Computed values

## rhombohedral YBiO3 [R-3]
MACE-MPA-0 (machine-learned potential) results
formation energy: -2.50 eV per atom

## orthorhombic Sr2CdPAs [Cmc21]
PET-MAD-S 1.6+D3(BJ) (machine-learned potential) results
formation energy: -1.15 eV per atom